When a free-standing 0.67 nm thick (100) film of NbP (space group I41md) (4 atomic layers, with 2.6 Cl atoms/nm² adsorbed in an ordered layer on the top face) is calculated with r2SCAN, the z(Cl) − z(highest film atom) is 1.52 Å and the shortest Cl–Nb adsorbate–substrate distance is 2.57 Å.